First-principles data

Compound, Space group, Theory, Remark, Result, observed
rock-salt SrSe, -, LDA, -, mean electronic relative permittivity 5.553; long-wavelength refractive index (mean over directions) 2.357; birefringence (extraordinary less ordinary index) 0.000, "electronic permittivity = 4.8 (rock-salt), refractive index = 2.252 (at 540 nm)"
cubic K2SBr6, "Fm-3m, #225", PBEsol, -, mean electronic relative permittivity 5.414; long-wavelength refractive index (mean over directions) 2.327; birefringence (extraordinary less ordinary index) 0.000, -
MgBe7C4, P-43m, PBEsol, doubtful, mean electronic relative permittivity 7.237; long-wavelength refractive index (mean over directions) 2.690, -
cubic Ti4Rh4As3P, "P-43m, #215", PBEsol, doubtful, mean electronic relative permittivity 18.34; long-wavelength refractive index (mean over directions) 4.282, -
Cd3Zn3S4Se2, C2, EV93, -, mean electronic relative permittivity 5.639; long-wavelength refractive index (mean over directions) 2.375, -
monoclinic KHgS, "C2/m, #12", PBEsol, doubtful, mean electronic relative permittivity 6.527; long-wavelength refractive index (mean over directions) 2.555, -
monoclinic Ca3Y3P3Te2S, "Cm, #8", PBEsol, doubtful, mean electronic relative permittivity 10.15; long-wavelength refractive index (mean over directions) 3.187, -
tetragonal Rb4KI5, "I4/mmm, #139", N12, -, mean electronic relative permittivity 2.702; long-wavelength refractive index (mean over directions) 1.644; birefringence (extraordinary less ordinary index) 0.002, -
rhombohedral Ti3Si5C8, "R3m, #160", PBEsol, doubtful, mean electronic relative permittivity 11.99; long-wavelength refractive index (mean over directions) 3.463, -
monoclinic GaAl3As2SbP, "Pm, #6", PBEsol, doubtful, mean electronic relative permittivity 11.11; long-wavelength refractive index (mean over directions) 3.332, -
Mg4TeS3, Amm2, SOGGA, -, mean electronic relative permittivity 4.526; long-wavelength refractive index (mean over directions) 2.127, -
triclinic LaLu7Si8O28, "P1, #1", r2SCAN, -, mean electronic relative permittivity 3.305; long-wavelength refractive index (mean over directions) 1.818, -
orthorhombic Al2InGaP3Sb, "Amm2, #38", PBEsol, doubtful, mean electronic relative permittivity 10.72; long-wavelength refractive index (mean over directions) 3.274, -
Mg6NiO8, Fm-3m, AK13, -, mean electronic relative permittivity 3.360; long-wavelength refractive index (mean over directions) 1.833; birefringence (extraordinary less ordinary index) 0.000, -
orthorhombic Ca2CdPAs, "Cmc21, #36", PBEsol, doubtful, mean electronic relative permittivity 10.35; long-wavelength refractive index (mean over directions) 3.217, -
Sr2BiSbO6, R3, PBEsol, -, mean electronic relative permittivity 4.459; long-wavelength refractive index (mean over directions) 2.111; birefringence (extraordinary less ordinary index) -0.190, -
trigonal Al2BP2As, "P3m1, #156", LDA, doubtful, mean electronic relative permittivity 9.751; long-wavelength refractive index (mean over directions) 3.123, -
tetragonal Lu2Si2O7, "P43212, #96", r2SCAN, -, mean electronic relative permittivity 3.289; long-wavelength refractive index (mean over directions) 1.813; birefringence (extraordinary less ordinary index) -0.014, Lu2Si2O7 (C2/m): refractive index = 1.74 (Ce-doped)
cubic Na4Br3Cl, "Pm-3m, #221", PBEsol, -, mean electronic relative permittivity 2.840; long-wavelength refractive index (mean over directions) 1.685; birefringence (extraordinary less ordinary index) 0.000, -
tetragonal Na2GaBO4, "I-4, #82", PBEsol, -, mean electronic relative permittivity 3.005; long-wavelength refractive index (mean over directions) 1.733; birefringence (extraordinary less ordinary index) 0.010, -
monoclinic ZnTa2O6, "C2, #5", PBEsol, -, mean electronic relative permittivity 4.577; onset of strong absorption (10 per μm) 4.423 eV; reflectance at 589 nm 15.73 %; refractive index at 589 nm 2.315; extinction coefficient at 589 nm 0.000; refractive index at 193 nm 1.981, -
Sr2PdTeO6, C2/m, r2SCAN+D3(BJ), -, mean electronic relative permittivity 4.490; long-wavelength refractive index (mean over directions) 2.119, -
Ca3SO5, Imm2, PBEsol, -, mean electronic relative permittivity 3.907; long-wavelength refractive index (mean over directions) 1.977, -
orthorhombic HfSn2SiO8, "Immm, #71", PBEsol, -, mean electronic relative permittivity 4.399; long-wavelength refractive index (mean over directions) 2.097, -